{"formula": "LiZrAu2", "sg": "Fm-3m", "case": "at 2 GPa", "xc": "r2SCAN", "N(E) within ~0.2 eV of EF [states/eV per atom]": 0.636, "mean Fermi speed [10⁵ m/s]": 5.319}
{"formula": "B33 ZrNi", "case": "-1.6% biaxial strain in the (001) plane", "xc": "PBEsol", "N(E) within ~0.2 eV of EF [states/eV per atom]": 0.730, "mean Fermi speed [10⁵ m/s]": 2.927, "strain energy Es [meV atom⁻¹]": 4.613, "⟨σ∥⟩ (tension positive) [GPa]": -2.696}
{"formula": "rhombohedral CoNiGe₄", "sg": "No. 166", "case": "-0.5% uniaxial strain along [0001]", "xc": "PBE", "N(E) within ~0.2 eV of EF [states/eV per atom]": 0.323}
{"formula": "trigonal AlMoN₂", "sg": "No. 164", "case": "at 1.5 GPa", "xc": "PBE", "N(E) within ~0.2 eV of EF [states/eV per atom]": 0.288, "mean Fermi speed [10⁵ m/s]": 6.367}
{"formula": "A15 Zr₃Au", "xc": "PBEsol", "N(E) within ~0.2 eV of EF [states/eV per atom]": 1.059}
{"formula": "rhombohedral Zr₃N₂", "sg": "No. 167", "case": "-1.5% biaxial strain in the (10-10) plane, other dimensions held", "xc": "r2SCAN", "N(E) within ~0.2 eV of EF [states/eV per atom]": 0.384}
{"formula": "orthorhombic Si₄C₃Ge", "sg": "No. 38", "xc": "PBEsol", "N(E) within ~0.2 eV of EF [states/eV per atom]": 0.110}
{"formula": "MnFe4Co3", "sg": "Pm", "xc": "PBEsol", "N(E) within ~0.2 eV of EF [states/eV per atom]": 0.928, "spin polarisation of the electronic states near the Fermi level [%]": 0.74, "maximum spin magnetic moment on a single atom [μB]": 2.545}
{"formula": "monoclinic PtCoNi₂Si₄", "sg": "No. 6", "case": "+1.6% uniaxial strain along [010], other dimensions held", "xc": "PBEsol", "N(E) within ~0.2 eV of EF [states/eV per atom]": 0.287, "strain energy Es [meV atom⁻¹]": 2.248, "uniaxial stress σ (positive in tension) [GPa]": 3.822}
{"formula": "MgSn2CdS4", "sg": "Cmmm", "case": "at 2 GPa", "xc": "r2SCAN", "N(E) within ~0.2 eV of EF [states/eV per atom]": 0.126}
{"formula": "HfTiMo2", "sg": "P2/m", "case": "at 4.5 GPa", "xc": "BLYP", "N(E) within ~0.2 eV of EF [states/eV per atom]": 1.090}
{"formula": "Hf5C2N3", "sg": "R-3m", "case": "-4.5% biaxial strain in the (0001) plane", "xc": "LDA", "N(E) within ~0.2 eV of EF [states/eV per atom]": 0.223}